Q: What does PBEsol (partly with r2SCAN force constants) + T-matrix and Boltzmann transport give for Na on Si's site in 4H-SiC [P63mc] (4H polytype, quasi-cubic (k) Si site, charge -3, no free-carrier scattering, 1e20 defects/cm³, averaged over directions) (remark: the same calculation in r2SCAN missed its lab check on dopants that give free carriers; the defect's scattering is probably a little low; from a small supercell, whose images affect the defect strongly)?
A: The κ_ph at T = 200 K is 371 W/m·K, the κ_ph at T = 400 K is 151 W/m·K and the κ_ph at T = 600 K is 100 W/m·K.